AlI3 adsorbed on (110)-oriented, Al/Ir-terminated IrAl after prior adsorption of 2.9 PF3 per nm², surface cell area 1.02 nm² | r²SCAN+rVV10//rev-vdW-DF2 (remark: the same calculation in rev-vdW-DF2 missed its lab check on clean surfaces; an adsorbed state may be short-lived; it may split as it lands) | shift in adsorption energy vs. the clean surface (positive if weaker) 0.40 eV
reaction Cu(hfac)2(g) + [AlI3]2(g) + 21/2 H2(g) → CuAl(s) + Al(hfac)I2(g) + CH3CCH(g) + C2H4(g) + 2 H2O(g) + 6 HF(g) + 4 HI(g), hfac: hexafluoroacetylacetonate | r²SCAN+rVV10//rev-vdW-DF2 (remark: this method missed its lab check, putting depositions too far uphill) | ΔE_el for the reaction -0.98 eV | Δ_rG at 200 °C, p_i = 1 bar for every gas -2.92 eV | Δ_rG at 300 °C, p_i = 1 bar for every gas -3.53 eV | Δ_rG at 400 °C, p_i = 1 bar for every gas -4.10 eV
hydroxylated α-cristobalite SiO2(101) (single silanols, 4.9 OH/nm²), loss peak (mostly the O-H stretch of OH bonded to B) in the infrared difference spectrum (after less before, reacting groups only, field normal to the surface, 20 cm-1 line width) of the step B-O-H* + HfCl4 → B-O-HfCl3* + HCl (earlier: BCl3 binds at O-H and loses Cl as HCl, then H2O replaces the grafted group's Cl with OH, releasing HCl (twice)), cell area 1.6 nm² | r²SCAN+rVV10 (remark: not checked against measurements; the product may have lower forms) | IR int. loss (normalized per cell, height-matched single line) 36 km/mol
non-crystalline Ga-Zn oxide of metal composition Ga:Zn = 2:1, O atom (bonded to 2 Ga and 2 Zn; 3.08 Å from the defect) at an O vacancy with one H 3.6 Å away (charge -1; as H on metal; the missing O was bonded to 2 Ga and 1 Zn; the metals nearest to the vacant site are Ga at 1.5 Å, Ga at 1.6 Å, Zn at 2.1 Å, Ga at 3.2 Å and Ga at 3.2 Å) | r²SCAN (remark: such values missed their lab check; a learned potential made the glass; metals trap two of the electrons; includes a lasting rearrangement of the glass) | NQCC C_Q for ¹⁷O -2.99 MHz | EFG tensor asymmetry 0.86